Simulation summary

1. amorphous InGaO_x (In/Ga = 1/5), 12 O atoms (those within 4 Å of the defect) at an O vacancy (charge +2; the missing O was bonded to 3 Ga; nearest metals Ga at 1.8 Å, Ga at 1.9 Å, Ga at 3.3 Å, Ga at 3.5 Å and Ga at 3.6 Å): DFT-r2SCAN (remark: not checked against measurements; a learned potential made the glass; includes a lasting rearrangement of the glass; without the cell's charged background, about 0.2 eV higher per unit of positive charge) average defect-induced change in the initial-state O 1s binding energy of the same atoms 0.23 eV
2. amorphous InZnO_x (In/Zn = 2/1), 17 non-hydroxyl O atoms (those within 4 Å of the defect) at an O vacancy holding two H (charge +2; as one H on metal and a hydroxyl; the missing O was bonded to 1 In and 2 Zn; nearest metals Zn at 1.7 Å, In at 2.1 Å, Zn at 2.5 Å, In at 3.4 Å and In at 3.5 Å): DFT-r2SCAN (remark: not checked against measurements; a learned potential made the glass; without the cell's charged background, about 0.2 eV higher per unit of positive charge) average defect-induced change in the initial-state O 1s binding energy of the same atoms 0.15 eV
3. amorphous InGaZnO_x (In/Ga/Zn molar ratio 1/4/1), 11 non-hydroxyl O atoms (those within 4 Å of the defect) at interstitial H (charge +1; as a hydroxyl; nearest metals Ga at 2.3 Å, In at 2.5 Å, In at 2.5 Å, Ga at 2.6 Å and Ga at 2.8 Å): DFT-r2SCAN (remark: not checked against measurements; a learned potential made the glass; without the cell's charged background, about 0.2 eV higher per unit of positive charge) average defect-induced change in the initial-state O 1s binding energy of the same atoms 0.22 eV
4. amorphous In-Zn oxide (In:Zn = 1:3), 12 non-hydroxyl O atoms (those within 4 Å of the defect) at interstitial H (charge -1; as a hydroxyl; nearest metals Zn at 2.4 Å, Zn at 2.4 Å, Zn at 2.7 Å, Zn at 2.8 Å and Zn at 2.9 Å): DFT-r2SCAN (remark: not checked against measurements; a learned potential made the glass; it may ionize in a larger cell; metals trap two of the electrons, and in HSE06 such forms are almost never as stable as charge +1; includes a lasting rearrangement of the glass; without the cell's charged background, about 0.2 eV higher per unit of positive charge) average defect-induced change in the initial-state O 1s binding energy of the same atoms -0.09 eV
5. amorphous InGaZnO_x (In/Ga/Zn molar ratio 2/1/3), 90 O atoms, defect-free, quenched sample 6: DFT-r2SCAN (remark: not checked against measurements; a learned potential made the glass) initial-state contribution to the oxygen 1s binding-energy shift, averaged over the 3 sites bonded to 2 gallium and 1 zinc atoms and referenced to the average of all oxygen sites 0.04 eV, initial-state contribution to the oxygen 1s binding-energy shift, averaged over the 3 sites bonded to 1 gallium and 3 zinc atoms and referenced to the average of all oxygen sites 0.34 eV, initial-state contribution to the oxygen 1s binding-energy shift, averaged over the 5 sites bonded to 2 indium and 1 gallium atoms and referenced to the average of all oxygen sites -0.16 eV, average initial-state O 1s XPS chemical shift from the overall mean binding energy for the 3 atoms coordinated to 2 In, 1 Ga and 1 Zn 0.23 eV, initial-state contribution to the oxygen 1s binding-energy shift, averaged over the 14 sites bonded to 2 indium and 2 zinc atoms and referenced to the average of all oxygen sites 0.02 eV, initial-state contribution to the oxygen 1s binding-energy shift, averaged over the 8 sites bonded to 3 indium and 1 zinc atoms and referenced to the average of all oxygen sites -0.14 eV
6. amorphous InGaZnO_x (In/Ga/Zn molar ratio 5/1/6), 10 O atoms (those within 4 Å of the defect) at an O vacancy holding one H (charge +1; as H on metal; the missing O was bonded to 2 In and 1 Ga; nearest metals Ga at 1.8 Å, In at 2.5 Å, In at 2.5 Å, Zn at 3.2 Å and In at 3.6 Å): DFT-r2SCAN (remark: not checked against measurements; a learned potential made the glass; without the cell's charged background, about 0.2 eV higher per unit of positive charge) average defect-induced change in the initial-state O 1s binding energy of the same atoms 0.09 eV
7. amorphous GaZnO_x (Ga/Zn = 2/1), 15 non-hydroxyl O atoms (those within 4 Å of the defect) at interstitial H (charge +1; as a hydroxyl; nearest metals Ga at 2.3 Å, Zn at 2.5 Å, Zn at 2.5 Å, Ga at 2.9 Å and Ga at 3.1 Å): DFT-r2SCAN (remark: not checked against measurements; a learned potential made the glass; without the cell's charged background, about 0.2 eV higher per unit of positive charge) average defect-induced change in the initial-state O 1s binding energy of the same atoms 0.16 eV
8. amorphous In-Ga-Zn oxide (In:Ga:Zn = 2:3:1), 102 O atoms, defect-free, quenched sample 7: DFT-r2SCAN (remark: not checked against measurements; a learned potential made the glass) initial-state contribution to the oxygen 1s binding-energy shift, averaged over the 3 atoms bonded to 2 Ga and referenced to the average of all oxygen atoms -0.41 eV, initial-state contribution to the oxygen 1s binding-energy shift, averaged over the 11 sites bonded to 2 gallium and 1 zinc atoms and referenced to the average of all oxygen sites -0.16 eV, initial-state contribution to the oxygen 1s binding-energy shift, averaged over the 5 atoms bonded to 3 Ga and referenced to the average of all oxygen atoms 0.31 eV, initial-state contribution to the oxygen 1s binding-energy shift, averaged over the 11 sites bonded to 2 indium and 1 gallium atoms and referenced to the average of all oxygen sites -0.13 eV, initial-state contribution to the oxygen 1s binding-energy shift, averaged over the 4 sites bonded to 2 indium and 2 gallium atoms and referenced to the average of all oxygen sites 0.46 eV, average initial-state O 1s XPS chemical shift from the overall mean binding energy for the 6 atoms coordinated to 2 In, 1 Ga and 1 Zn -0.01 eV
9. amorphous InGaO_x (In/Ga = 3/1), 13 O atoms (those within 4 Å of the defect) at interstitial H (charge -1; as H on metal; nearest metals In at 1.8 Å, In at 1.9 Å, Ga at 2.8 Å, In at 3.1 Å and In at 3.4 Å): DFT-r2SCAN (remark: not checked against measurements; a learned potential made the glass; usually not the lowest form at this charge; without the cell's charged background, about 0.2 eV higher per unit of positive charge) average defect-induced change in the initial-state O 1s binding energy of the same atoms -0.17 eV
10. amorphous InGaZnO4 of low density (4.75 g/cm³), 9 O atoms (those within 4 Å of the defect) at an O vacancy (charge +2; the missing O was bonded to 1 In and 3 Zn; nearest metals Zn at 2.0 Å, Zn at 2.5 Å, In at 2.5 Å, Zn at 2.9 Å and Zn at 3.2 Å): DFT-r2SCAN (remark: not checked against measurements; a learned potential made the glass; without the cell's charged background, about 0.2 eV higher per unit of positive charge) average defect-induced change in the initial-state O 1s binding energy of the same atoms 0.08 eV
11. amorphous InGaO_x (In/Ga = 1/1), 12 non-hydroxyl O atoms (those within 4 Å of the defect) at interstitial H (charge -1; as a hydroxyl; nearest metals Ga at 2.3 Å, Ga at 2.5 Å, In at 2.5 Å, In at 3.2 Å and In at 3.2 Å): DFT-r2SCAN (remark: not checked against measurements; a learned potential made the glass; metals trap two of the electrons, and in HSE06 such forms are almost never as stable as charge +1; includes a lasting rearrangement of the glass; without the cell's charged background, about 0.2 eV higher per unit of positive charge) average defect-induced change in the initial-state O 1s binding energy of the same atoms -0.18 eV